First-principles data

formula & functional & remark & result \\
\hline
a single Al adatom on Ti(0001) & PBEsol & the program warned about an electronic state & shortest distance to an Ti atom at the transition state of the lowest-barrier hop 2.47 angstrom; elevation above the unadsorbed surface's outermost atom at the activated state of the easiest hop 1.94 angstrom; absolute Hirshfeld spin moment of the adatom at the saddle point of the easiest hop 0.01 μB \\
single Cu atom adsorbed on clean TiN(100) & r2SCAN+rVV10 & the program warned about an electronic state & shortest distance to an Ti atom at the transition state of the lowest-barrier hop 2.63 angstrom; elevation above the unadsorbed surface's outermost atom at the activated state of the easiest hop 2.12 angstrom; q$_{Bader}$ at the saddle point of the easiest hop -0.36 e; absolute Hirshfeld spin moment of the adatom at the saddle point of the easiest hop 0.00 μB \\